First-principles data

1. Sc/F co-substituted TiO2 (α-PbO2 type, 8 f.u., 2 Sc replacing Ti and 2 F replacing O), most stable arrangement identified, cell fully relaxed at 0 GPa: DFT (PBEsol) (remark: the same calculation in r2SCAN+rVV10 missed its lab check; these methods wrongly put other TiO2 phases below rutile; the α-PbO2-type cell's phonons weren't tested) energy relative to the rutile phase -21.9 meV per formula unit
2. N absorbed interstitially just under the Si-terminated (112) surface of WSi2 (tetragonal), 1.2 nitrogen atoms per nm², in the most stable of the sites lying up to 2.15 Å under the surface: BEEF-vdW on rescaled rev-vdW-DF2 geometries (remark: the same calculation in rev-vdW-DF2 missed its lab check on pure metals) absorption energy (N taken from gaseous NH3 minus 3/2 H2, negative if exothermic) 2.07 eV, energy relative to N on the surface 2.11 eV
3. amorphous phase of In-Ga-Zn-O with 4:2:3 cation stoichiometry, In atom (bonded to 5 O; 3.73 Å from the defect) at an O vacancy holding one H (charge +1; as H on metal; the missing O was bonded to 1 In, 1 Ga and 2 Zn; nearest metals Zn at 1.9 Å, Zn at 2.0 Å, Ga at 2.9 Å, Ga at 3.0 Å and In at 3.7 Å): HSE06 on r2SCAN geometries (remark: such values missed their lab check, which had only other elements; a learned potential made the glass; includes a lasting rearrangement of the glass) quadrupole coupling C_Q of ¹¹⁵In 198 MHz
4. Ta(110) with 25% of its top-layer atoms replaced by Pd: RPBE (remark: the added element's arrangement is assumed) work function 4.25 eV
5. (2×1)-reconstructed Si0.5Ge0.5(100) surface with each dimer atom capped by a single hydrogen atom, reaction Si-H* + AlMe3 → Si-AlMe2* + CH4 (ligand exchange on a hydrogen-ended surface), 1.22 nm² surface cell: transition-state theory on ωB97M-V//r2SCAN+rVV10 with a CCSD(T) cluster correction (remark: not checked against measurements; one random arrangement of the alloy) log10 of the rate of crossing the barrier in s⁻¹ (from the gas at 1 Torr, per free site, 100 °C) -9.5, log10 of the rate of crossing the barrier in s⁻¹ (from the gas at 1 Torr, per free site, 200 °C) -7.4, log10 of the rate of crossing the barrier in s⁻¹ (from the gas at 1 Torr, per free site, 300 °C) -6.0, log10 of the rate of crossing the barrier in s⁻¹ (from the gas at 1 Torr, per free site, 400 °C) -5.0, log10 of the rate constant of crossing the barrier in s⁻¹ (from the adsorbed state, 100 °C) -4.0, log10 of the rate constant of crossing the barrier in s⁻¹ (from the adsorbed state, 200 °C) -0.5
6. SO2 on Si(100)-(2×1) bearing an OH–H pair on every dimer in the same-side (non-alternating) arrangement along the row, coverage 0.85 per nm², reacted: 2 of its O on 1 Si, inserted into a surface bond, and in the surface 1 Si-Si bond opened: r2SCAN+rVV10 (remark: not checked against measurements; other products may be lower) reactive adsorption energy from the gas (negative if exothermic) -1.76 eV
7. fluorine-terminated m-HfO2(-111) with a F surface density of 18.3 nm⁻², etch step *HfF4 + HF(g) → *HfF4-F + H (on 1 O) (HF splitting its H-F bond), bonded neighbors of one Hf in the initial state: O (1.96, 1.98, 2.22 Å), F (2.01, 2.05, 2.14, 2.34 Å), lateral cell area 1.31 nm²: transition-state theory on HSE06-D3(BJ)//r2SCAN+rVV10 (remark: not checked against measurements; the surface is metastable, as it has a lower form) log10 of the rate of crossing the barrier in s⁻¹ (from the gas at 1 Torr, per free site, 250 °C) -4.5, log10 of the rate of crossing the barrier in s⁻¹ (from the gas at 1 Torr, per free site, 600 °C) -1.8, log10 of the rate constant of crossing the barrier in s⁻¹ (from the adsorbed state, 25 °C) -10.1, log10 of the rate constant of crossing the barrier in s⁻¹ (from the adsorbed state, 250 °C) -0.3, log10 of the rate constant of crossing the barrier in s⁻¹ (from the adsorbed state, 600 °C) 4.9
8. Si dangling bond (backed by three C) with N in place of the Si near the interface of Al2O3 on 4H-SiC(0001), 0.9 Å from the Al2O3/4H-SiC(0001) Si-face interface (interface 1), on the 4H-SiC side: DFT (r2SCAN) (remark: one site in one model; the same calculation in HSE06 missed its lab check) transition level above valence band of 4H-SiC (+1/0) 0.46 eV, transition level above valence band of 4H-SiC (0/-2) 2.57 eV
9. amorphous phase of In-Ga-Zn-O with 3:2:1 cation stoichiometry, O atom (bonded to 2 In and 1 Ga at 1.83 to 2.20 Å), undefected host, quenched structure no. 2: HSE06 on r2SCAN geometries (remark: such values missed their lab check; a learned potential made the glass) quadrupole coupling C_Q of ¹⁷O 5.23 MHz
10. cerium-doped Hf0.5Zr0.5O2, monoclinic P21/c polymorph, 6.25% cation-site doping, Hf15Zr15Ce2O64 SQS supercell, one configuration, matched to the polar phase's (001) plane at -2% biaxial strain, own lowest-energy orientation: r2SCAN+rVV10 effective coordination number of O 3.4, mean bond length of O 2.123 Å
11. wurtzite GaN with Sb on 33.3% of the cation sites, stress-free, one quasi-random Ga32Sb16N48 cell, single domain: hybrid DFT (HSE06) (remark: not checked against measurements) elastic constant C11 212 GPa, elastic constant C12 74 GPa, elastic constant C13 42 GPa, elastic constant C33 116 GPa, elastic constant C44 46 GPa
12. cobalt replacing ruthenium at a Σ5 (310)[001] symmetrical tilt boundary in CsCl-structured RuAl, 3.55 solutes per nm² of boundary: r2SCAN + Landauer transport (remark: this method missed its lab check on pure metals' clean boundaries; what a magnetic solute adds depends strongly on the functional; may not be converged) specific resistance of one spin channel alone (spin up) 4.62 fΩ m², specific resistance of one spin channel alone (spin down) 3.83 fΩ m²
13. (2×2)-O/Ru(0001) (0.25 ML, hcp hollow), C atom (bonded to 3 H and C) of intact adsorbed EtI, adsorbed at an areal density of 0.99/nm²: PBEsol ΔSCF on r2SCAN+rVV10 geometries (remark: not checked against measurements) core-level C 1s binding-energy shift (relative to C bonded to 3 H and C in gaseous EtI, after adding the adsorbate-free surface's work function) -1.10 eV
14. a-InGaZnO4 (6.9 OH/nm²), surface Zn atom (bonded to 3 O, and to N of the adsorbate; 1.2 Å below the adsorbate-free surface's top heavy atom) beside intact adsorbed pyridine, adsorbed at an areal density of 0.86/nm²: HSE06 ΔSCF on r2SCAN+rVV10 geometries (remark: its lab check passed, but had no case like this; one small patch, and a learned potential made the glass; the surface is metastable, as it has a lower form; its calibration, in a metal, may not carry over; a bond of the surface opens) core-level Zn 2p3/2 binding energy (from the vacuum level of the adsorbate-free surface, calibrated to one measured line) 1025.99 eV
15. HF2⁻ attack on a Si(OH)F2-OSiH3 cluster representing SiO2 with Si–O bond rupture in aqueous medium, no further explicit waters, etchant at 1 mol/L, associative path: LC-ωPBE-D3(BJ)/SMD//B3LYP-D4 (remark: this method missed its lab check; with so few waters the separated reactants lie too high, so the etchant seems too reactive) Gibbs energy of the reactant complex relative to the separated reactants (25 °C) -0.4 kJ/mol, Gibbs energy of the first transition state relative to the separated reactants (Si-F forms, 25 °C) 13.5 kJ/mol, Gibbs energy of the intermediate relative to the separated reactants (adduct, 25 °C) -15.3 kJ/mol, Gibbs energy of the second transition state relative to the separated reactants (Si-O breaks and H transfer, 25 °C) 33.6 kJ/mol, Gibbs energy of the product complex relative to the separated reactants (25 °C) -26.5 kJ/mol
16. Ni2VGa [Fm-3m], r2SCAN structure: DFT (r2SCAN) (remark: the lattice has imaginary phonons at 295 K in one or more functionals) mean Fermi velocity 2.95 ×10⁵ m/s